First-principles data

| compound | space group | case | method | remark | result | expt. |
|---|---|---|---|---|---|---|
| Cd6Te5Se | P31m, trigonal | - | GGA-PBEsol | - | mean electron mass 0.04 electron masses | - |
| Ta3WMo2 intermetallic | Amm2, orthorhombic | (010) face, d_slab = 9.6 Å | GGA-PBEsol | - | surface energy 3.6 J/m² | - |
| ScAl3Ga4O12 (scandium aluminum gallium oxide) | R3, rhombohedral | - | GGA-PBEsol | - | energy of formation -2.6 eV per atom | - |
| AlIn5TeSe3S2 | - | sheet | GGA-PBEsol | doubtful | electron affinity 4.3 eV | - |
| AlIn3As4 | P-43m | - | HSE | - | computed band gap 1.1 eV | - |
| hessite (silver telluride) | - | (001) face, d_slab = 15.5 Å | RPBE | doubtful: it includes the strain energy of another functional's geometry | surface energy 0.3 J/m² | - |
| (11-20)-oriented ordered In0.25Al0.75N surface | P3m1, trigonal | d_slab = 4.8 Å | GGA-PBEsol | - | mean distance to the nearest neighbour 1.866 Å; distance between the film's outermost nuclei 3.679 Å; shortest distance between two atoms 1.792 Å | - |
| W3Re intermetallic | R-3m, rhombohedral | - | GGA-PBEsol | - | lattice constant a 8.864 Å; lattice constant c 2.723 Å; density 19.83 g/cm³; mean distance to the nearest neighbour 2.715 Å; shortest distance between two atoms 2.715 Å | - |
| ordered Sn0.5Ge0.5Te0.25Se0.75 | Cm, monoclinic | - | r²SCAN | - | mean distance from Te to its 6 nearest neighbours 3.106 Å; mean distance from Se to its 6 nearest neighbours 3.001 Å | - |
| Ga3As2Sb | P3m1, trigonal | germanium atom occupying an arsenic lattice site (Ge_As) (site 1 of 2), site fraction 1/8 | PBE+D3 | - | computed gap between filled and empty levels 0.000 eV | - |
| CdH2 (cadmium hydride) | Fm-3m, cubic | (111) face, d_slab = 8.8 Å | r²SCAN | - | distance between the film's outermost nuclei 7.569 Å; shortest distance between two atoms 2.185 Å | - |
| (110)-oriented CsCl-type ScRu surface | - | d_slab = 18.2 Å | optB86b-vdW | doubtful: it includes the strain energy of another functional's geometry | surface energy 2.2 J/m² | - |
| In2Ga3AlAs6 (indium gallium aluminum arsenide) | P1, triclinic | - | r²SCAN | - | lattice constant a 4.095 Å; lattice constant b 6.752 Å; lattice constant c 10.85 Å | - |
| KZnBi | P4/nmm | (100) surface, 4.7 Å film | HSE06+D3(BJ) | - | ionization potential 3.0 eV | - |
| CdZnSeTe | R3m | - | HSE06@PBE | - | computed band gap 1.4 eV | - |
| (100)-oriented ordered Hf0.5Ti0.5O2 surface | I-4m2, tetragonal | d_slab = 5.8 Å | HSE03 | doubtful: the cells may differ in a second way, such as a distortion that only some of them made, so their differences needn't come from the stated change | computed band gap 3.8 eV | Hf0.5Ti0.5O2 (orthorhombic, Pbcn): optical gap = 3.42 eV (film, annealed, indirect allowed transition, XPS Hf:Ti 0.38:0.62, optical absorption) |